Simulation summary

## α-cristobalite SiO2(101) slab terminated by 2.4 OSiMe3 per nm² and 2.4 OH per nm², one impact of a neutral 50 eV Ar atom, incident along the normal, on a line that passes 1.79 Å from H 0.4 Å above the top and 1.19 Å from H 0.1 Å below the top, slab at 0 K, depths below the host's highest atom, negative above it
r2SCAN molecular dynamics results
remark: one trajectory, not a mean
kinetic energy of the slab (at 26.5 fs): 2.62 eV
kinetic energy of the slab (at 30.9 fs): 2.73 eV
kinetic energy of the slab (at 43.6 fs): 11.03 eV
kinetic energy of the slab (at 50.5 fs): 25.78 eV
kinetic energy of the slab (at 138.5 fs): 11.97 eV
kinetic energy of the slab (at 260.4 fs): 9.64 eV

## reconstructed β-Si3N4(0001) without any termination, one impact of a neutral 15 eV Ar atom, normal incidence, aimed 0.1 Å from the highest Si atom, along a line passing 0.10 Å from Si 0.6 Å below the top and 1.66 Å from N at the top, slab at 0 K, depths measured down from the host's highest atom, negative above it
r2SCAN molecular dynamics results
remark: one trajectory, not a mean
kinetic energy of the slab (at 68 fs): 3.78 eV
kinetic energy of the slab (at 87.8 fs): 3.82 eV
kinetic energy of the slab (at 106.7 fs): 5.95 eV
kinetic energy of the slab (at 125.1 fs): 5.48 eV
kinetic energy of the slab (at 167.2 fs): 3.64 eV